Computed values

Crystal & Case & Method & Remark & Result \\
\hline
bare Co(0001) & Cl atom (in ClMoO2; bonded to Mo) of the adsorbed product of the step MoO2Cl2 → MoO2Cl* + Cl*, coverage 1.19 per nm² & r2SCAN ΔSCF on r2SCAN+rVV10 geometries & its lab check passed, but had no case like this; the product may have lower forms & core-level Cl 2p3/2 binding energy (from the Fermi level, calibrated to one measured line) 198.40 eV \\
chlorine-passivated Si(111) surface with one Cl per outermost Si atom & surface Cl atom (bonded to C of the adsorbate; 0.8 Å above the adsorbate-free surface's top heavy atom) beside reacted CF2 (turned into CClF2 (with Cl from the slab, on Si)), adsorption density 0.87 nm⁻² & PBEsol ΔSCF on r2SCAN+rVV10 geometries & other products may be lower & core-level Cl 2p3/2 binding energy (from the vacuum level of the adsorbate-free surface, calibrated to one measured line) 205.02 eV \\
amorphous HfO2 with 6.7 OH per nm² & Cl atom (in Cl5W; bonded to W; Cl-W 2.34 Å) of reacted WCl6 (split into Cl5W (on Hf and O) and Cl (on Hf)), coverage 0.84 per nm² & HSE06 ΔSCF on r2SCAN+rVV10 geometries & its lab check passed, but had no case like this; one small patch, and a learned potential made the glass; other products may be lower; less sure, as electrons probably drifted into a level that the hole pulls down & core-level Cl 2p3/2 binding energy (from the vacuum level of the adsorbate-free surface, calibrated to one measured line) 203.46 eV \\
bare α-quartz SiO2(0001), closed by siloxane bridges & Cl atom (bonded to Al) of intact adsorbed AlMe2Cl, coverage 0.70 per nm² & r2SCAN ΔSCF on r2SCAN+rVV10 geometries & its lab check passed, but had no case like this & core-level Cl 2p3/2 binding energy (from the vacuum level of the adsorbate-free surface, calibrated to one measured line) 204.01 eV \\
bare Si0.5Ge0.5(100), with buckled dimers (p(2×2)) & Cl atom (in CH3AlCl; bonded to Al, and to Si of the surface) of reacted AlMe2Cl (split into CH3AlCl (on Ge and Si) and CH3 (on Si)), coverage 0.82 per nm² & HSE06 ΔSCF on r2SCAN+rVV10 geometries & its lab check passed, but had no case like this; one random arrangement of the alloy; other products may be lower & core-level Cl 2p3/2 binding energy (from the vacuum level of the adsorbate-free surface, calibrated to one measured line) 204.90 eV \\
bare (10-10) facet of hexagonal wurtzite ZnO & Cl atom (in Cl3Si; bonded to Si, and to Zn of the surface) of the adsorbed product of the step SiCl3* → SiCl2* + Cl* (earlier: Si2Cl6 dissociates at its bond to SiCl3; SiCl3 = trichlorosilyl), adsorption density 0.75 nm⁻² & HSE06 ΔSCF on r2SCAN+rVV10 geometries & its lab check passed, but had no case like this; the product may have lower forms & core-level Cl 2p3/2 binding energy (from the vacuum level of the adsorbate-free surface, calibrated to one measured line) 204.59 eV \\